{"compound": "gaseous Mg(OH)(hfac)", "system": "name: (hexafluoroacetylacetonato)(hydroxo)magnesium", "method": "r2SCAN-D4//ωB97X-D3(BJ)", "remark": "not checked against measurements", "vertical ionisation energy (VIE) [eV]": 9.54, "adiabatic ionization energy [eV]": 9.53, "vertical electron affinity [eV]": 1.44, "adiabatic electron affinity (AEA) [eV]": 2.06, "VDE (anion) [eV]": 2.41}
{"compound": "gaseous VH(vinyl)3", "system": "name: hydridotrivinylvanadium", "method": "CCSD(T)//ωB97X-D3(BJ)", "remark": "not checked against measurements", "vertical ionisation energy (VIE) [eV]": 6.87, "adiabatic ionisation potential (AIP) for forming the rearranged cation [eV]": 4.40, "vertical electron affinity [eV]": 0.54, "adiabatic electron affinity (AEA) for forming the rearranged anion [eV]": 1.84, "vertical photodetachment energy of the anion in its rearranged form [eV]": 2.41}